Simulation summary

[MACE-MPA-0+D3(BJ) (machine-learned potential)] indium gallium aluminum phosphide In5GaAl4P10 (Pm, #6): enthalpy of formation = -0.33 eV/atom
[rev-vdW-DF2] In6Se5S (Cm): enthalpy of formation = -0.50 eV/atom